1. amorphous Fe67Si17Nb10Co6: r2SCAN (remark: a learned potential made the glass) density 7.360 g/cm³, mean coordination 12.5, mean bond length 2.609 Å, formation energy -0.0511 eV/atom
2. amorphous Si₂₀.₉Al₈.₈La₇O₅₉.₆N₃.₈: r2SCAN+rVV10 (remark: a learned potential made the glass) density 3.345 g/cm³, Young's modulus 77.4 GPa, mean coordination of the cations 4.58, mean bond length 1.918 Å, formation energy -3.05 eV/atom
3. amorphous Si₃₄.₉Al₄.₃O₂₉.₈N₃₁: r2SCAN+rVV10 (remark: a learned potential made the glass) density 2.810 g/cm³, Young's modulus 164 GPa, mean coordination of the cations 4.00, mean bond length 1.708 Å, formation energy -1.90 eV/atom
4. amorphous In78Al12Sn10 oxide: r2SCAN+rVV10 (remark: a learned potential made the glass) density 6.526 g/cm³, Young's modulus 117 GPa, mean coordination of the cations 5.57, mean bond length 2.118 Å, formation energy -1.95 eV/atom
5. amorphous Si₂₃.₃Al₅.₅Zr₅.₅O₆₅.₈: r2SCAN+rVV10 (remark: a learned potential made the glass) density 2.714 g/cm³, Young's modulus 72.2 GPa, mean coordination of the cations 4.26, mean bond length 1.733 Å, formation energy -3.08 eV/atom
6. amorphous Mg₂₁.₄Si₁₁.₇Al₈.₈O₅₈.₁: a learned potential density 2.772 g/cm³, number density 82.79 atoms/nm³, mean coordination of the cations 4.483
7. amorphous Hf₂₁.₁La₁₄.₇O₆₄.₂: r2SCAN+rVV10 (remark: a learned potential made the glass) density 8.028 g/cm³, Young's modulus 110 GPa, mean coordination of the cations 6.64, mean bond length 2.283 Å, formation energy -3.76 eV/atom
8. amorphous Si₂₃Ca₁₈.₁O₄₈.₃N₁₀.₆: r2SCAN+rVV10 (remark: a learned potential made the glass) density 2.855 g/cm³, Young's modulus 84.2 GPa, mean coordination of the cations 4.91, mean bond length 2.066 Å, formation energy -2.84 eV/atom